Calculated properties

Formula, Space group, System, Functional, Remark, Result
In2SbBi, P4mm, at 1.5 GPa, LAK, doubtful, Fermi-surface average of vF 7.214 10⁵ m/s
Pb2Al, I4/mmm, -, WC, doubtful, Fermi-surface average of vF 8.983 10⁵ m/s
L12 Ni3Ge, Pm-3m, at 4 GPa, SCAN, -, Fermi-surface average of vF 1.703 10⁵ m/s
rhombohedral AgBi2, "R-3m, No. 166", -, AM05, doubtful, Fermi-surface average of vF 11.25 10⁵ m/s
AuGaO2, P3m1, -, DFT-PBE, -, Fermi-surface average of vF 1.323 10⁵ m/s
trigonal RuCrN2, "P3m1, No. 156", on the lattice of RuWN2, DFT-PBE, doubtful, Fermi-surface average of vF 2.038 10⁵ m/s
rhombohedral IrAl3, "R-3m, No. 166", -2.4% uniaxial strain along [1-100], vdW-DF-cx, doubtful, Fermi-surface average of vF 6.435 10⁵ m/s
hexagonal YC2, "P6/mmm, No. 191", -, DFT-r2SCAN, doubtful, Fermi-surface average of vF 6.940 10⁵ m/s
TaAgCo2, P4/mmm, -, DFT-PBE, -, Fermi-surface average of vF 3.902 10⁵ m/s
Cu3Au-type Nb3Si, -, -, DFT-r2SCAN, -, Fermi-surface average of vF 3.100 10⁵ m/s
delta′-NbN, -, -, DFT-PBEsol, doubtful, Fermi-surface average of vF 4.791 10⁵ m/s
tetragonal InBi, "P4/nmm, No. 129", -1.2% uniaxial strain along [001], PBE+D3(BJ), -, "Fermi-surface average of vF 6.554 10⁵ m/s; strain energy per atom 0.573 meV atom⁻¹; uniaxial stress (+ tensile, − compressive) -0.353 GPa"
TiMoN2, P-3m1, on the lattice of ZrMoN2, DFT-r2SCAN, -, Fermi-surface average of vF 3.205 10⁵ m/s
L12-ordered Au3Cu, -, "+2% uniaxial strain along [001], other dimensions held", DFT-PBEsol, -, "Fermi-surface average of vF 8.272 10⁵ m/s; strain energy per atom 3.270 meV atom⁻¹; uniaxial stress (+ tensile, − compressive) 3.735 GPa"
orthorhombic Mn2CoNi, "Pmmm, No. 47", -, PW91, not the ground state; doubtful, Fermi-surface average of vF 2.444 10⁵ m/s
tetragonal SnCdS2, "P4/mmm, No. 123", -, DFT-PBEsol, doubtful, Fermi-surface average of vF 6.646 10⁵ m/s
Al, Fm-3m, -, DFT-PBE, doubtful, Fermi-surface average of vF 14.98 10⁵ m/s
L12 Mg3Sn, -, -, revPBE, doubtful, Fermi-surface average of vF 9.522 10⁵ m/s
cubic HfN, "Fm-3m, No. 225", on the lattice of NbN, DFT-PBEsol, doubtful, Fermi-surface average of vF 11.83 10⁵ m/s
cubic SiNi3, "Pm-3m, No. 221", on the lattice of PtNi3, DFT-r2SCAN, -, Fermi-surface average of vF 1.678 10⁵ m/s; largest single-site spin moment (m_max) 0.068 Bohr magnetons
cubic PdSb, "F-43m, No. 216", -, DFT-r2SCAN, doubtful, Fermi-surface average of vF 8.428 10⁵ m/s
orthorhombic PtNi, "Pmmn, No. 59", -, DFT-PBEsol, doubtful, Fermi-surface average of vF 2.538 10⁵ m/s
L12 LaPb3, "Pm-3m, No. 221", -, DFT-PBE, doubtful, Fermi-surface average of vF 5.162 10⁵ m/s
rhombohedral Hg2SSe, "R-3m, No. 166", -, DFT-r2SCAN, -, Fermi-surface average of vF 5.231 10⁵ m/s
L12-ordered PtFe3, -, -, DFT-PBEsol, doubtful, Fermi-surface average of vF 2.997 10⁵ m/s
CeCuBi, F-43m, -, DFT-PBE, -, Fermi-surface average of vF 0.915 10⁵ m/s; largest single-site spin moment (m_max) 0.678 Bohr magnetons
tetragonal TiNbAl2, "P4/mmm, No. 123", -, r2SCAN+rVV10, doubtful, Fermi-surface average of vF 4.119 10⁵ m/s
CaGa, Cmcm, -, DFT-PBE, doubtful, Fermi-surface average of vF 5.102 10⁵ m/s
L12 Pd3Au, Pm-3m, -1% biaxial strain in the (110) plane, DFT-PBE, doubtful, Fermi-surface average of vF 2.487 10⁵ m/s
orthorhombic HfTiSi2, "Cmmm, No. 65", -, LAK, doubtful, Fermi-surface average of vF 4.254 10⁵ m/s
L12 Fe3Pd, -, -, DFT-PBEsol, doubtful, Fermi-surface average of vF 2.931 10⁵ m/s
rhombohedral In2NSb, "R3m, No. 160", +0.75% uniaxial strain along [11-20], DFT-PBEsol, doubtful, Fermi-surface average of vF 5.179 10⁵ m/s